Simulation summary

Zr3La4O12 in P-1, at a temperature of 300 K by r2SCAN => frequency below which heat is carried (50%) 55 cm-1, frequency below which heat is carried (90%) 156 cm-1
GeP in R3m, at 600 K by r²SCAN+rVV10 => lattice thermal conductivity (a) 32 W/(m K), lattice thermal conductivity (b) 32 W/(m K), lattice thermal conductivity (c) 1.6 W/(m K)
Ba3SrMg2Si4O14 in Cm by r2SCAN => energy above hull 1 meV/atom, cohesive energy 6.13 eV/atom, density 4.12 g/cm³
β-NaFeO2-type lithium indium diselenide by r²SCAN and r²SCAN+rVV10 (remark: signs depend on the cell's orientation) => Pockels coefficient (r33) -2.96 pm/V, Pockels coefficient (r23) 1.64 pm/V, Pockels coefficient (r51) 1.44 pm/V, Pockels coefficient (r13) 1.17 pm/V, Pockels coefficient (r42) 1.15 pm/V
orthorhombic bismuth selenide by r²SCAN+rVV10 and r²SCAN => strongest infrared line 76 cm-1, strongest infrared line's intensity 859 km/mol, total infrared intensity 2335 km/mol, highest polar longitudinal frequency 193 cm-1
AlCdGd3S7 in P63, at a temperature of 300 K by r2SCAN => frequency below which heat is carried in 100 nm grains (50%) 38 cm-1, frequency below which heat is carried in 100 nm grains (90%) 109 cm-1
MgCaSrSi2O7 in P21 by r2SCAN => largest longitudinal e 0.45 C/m², largest longitudinal d 4.0 pC/N, largest shear d 6.7 pC/N, size of hydrostatic d 3.8 pC/N, largest longitudinal g 52.7 mV m/N, largest thickness coupling k2 1.9 %
GaInAg2S4 in I-4 by r2SCAN => largest longitudinal e 0.35 C/m², largest longitudinal d 7.7 pC/N, largest shear d 16.0 pC/N, size of hydrostatic d 0.0 pC/N, largest longitudinal g 87.6 mV m/N, largest thickness coupling k2 1.5 %
In4GeS3 in Pmmn by r²SCAN+rVV10 (remark: has imaginary modes) => most imaginary phonon frequency -16 cm-1, highest phonon frequency 280 cm-1
X2 phase yttrium orthosilicate, n-type conduction by HSE06 with spin–orbit coupling => Seebeck coefficient at 600 K (doping 1e+18 per cm³) -510 μV/K, Seebeck coefficient at 600 K (doping 1e+19 per cm³) -314 μV/K, Seebeck coefficient at 600 K (doping 1e+20 per cm³) -136 μV/K, Seebeck coefficient at 600 K (doping 1e+21 per cm³) -32 μV/K
Sb4Se3S3 in P21/m by r²SCAN and r²SCAN+rVV10 => electronic permittivity 12.3, ionic permittivity 49.4, refractive index 3.51, birefringence 0.889, reflectance below the gap 0.310, electronic polarisability 49.9 Å³ per formula unit
ZnCu2SiTe2Se2 in Fmm2 by r2SCAN (remark: without LO-TO splitting) => highest zone-center phonon 372 cm-1